Within r²SCAN shifted to the HSE06 gap, Li4CeY3S8 (R-3m) is found to have a calculated onset above band gap of 0.43 eV, an onset of direct absorption at 10 per μm of 5.36 eV, a direct absorption at 589 nm of 0.00 per μm and an efficiency of an ideal solar cell 0.5 μm thick by direct absorption of 5.9 %.
Within r²SCAN+rVV10 shifted to the HSE06 gap, C18H20MnN4O6S2 (P-1) is found to have a calculated onset above band gap of 0.04 eV, an onset of direct absorption at 10 per μm of 2.32 eV, a direct absorption at 589 nm of 0.00 per μm and an efficiency of an ideal solar cell 0.5 μm thick by direct absorption of 10.8 %.